ωB97X-D3(BJ) run on intermediate in the gas-phase ligand metathesis MoI4 + BCl3 → MoClI3 + BCl2I, on the triplet surface, with both reactant-side and product-side bonds finished: boron–iodine distance for the bond that the reaction forms = 2.42 Å, bond order (Mayer) of the B–I bond formed on going from reactants to products = 0.62